HSE06 run on NaBaTa2O6 (Cmmm), V_{Ta} (q = 0), 30-atom supercell finished: N(E) within ~0.4 eV of EF = 0.479 states/eV per atom
HSE12s run on Al2B4SbPAs4 (Cm) finished: computed band gap Eg = 0.79 eV
PET-OMAD-S (machine-learned potential) run on Ti3NbAl6Pt6 (Pmm2) finished: mean atomic volume = 15.2 Å3/atom
PBEsol run on Ti2NbMoC4 (R-3m), (11-20) surface, 6.1 Å film finished: N(E) within ~0.2 eV of EF = 0.523 states/eV per atom
PBEsol run on Hf2Ta2V3C7 (R-3m), Zr_{Hf}, 25% Zr doping finished: N(E) within ~0.4 eV of EF = 0.426 states/eV per atom
SG4 run on BaV2F12 (P1), sheet, 1 monolayer finished: computed minimum direct band gap = 3.143 eV
HSE06 run on Cd4ZnS3Se2 (Cm) finished: unit cell dimension a = 13.86 angstrom, cell parameter along the b axis = 4.150 angstrom, lattice parameter c = 10.22 angstrom, volumetric mass density = 4.996 g/cm3, average nearest-neighbour interatomic distance = 2.497 angstrom, interaxial angle β in the conventional cell = 119.6 °
r2SCAN run on In4Al2P2Sb3As (Pm) finished: formation energy per atom = -0.31 eV atom⁻¹
HSE06+D3 run on C3NH5Br (P-1), sheet, 1 layer finished: computed minimum direct band gap = 5.010 eV
OFR2 run on Au9AgIn2 (P4/mmm), In_{i} (q = 0), 24-atom supercell finished: N(E) within ~0.4 eV of EF = 0.317 states/eV per atom
r2SCAN run on ordered Zr0.25Ti1.75C (Pm), V_{Ti} (q = 0) (site 3 of 5), 36-atom simulation cell, with respect to the elemental phases finished: defect formation enthalpy ΔHf = 4.44 eV
PBEsol run on MgZn3Si4N8 (C2) (remark: doubtful: it relaxed to a cell whose proportions differ from the given one's by over 8%) finished: mean atomic volume = 10.3 Å3/atom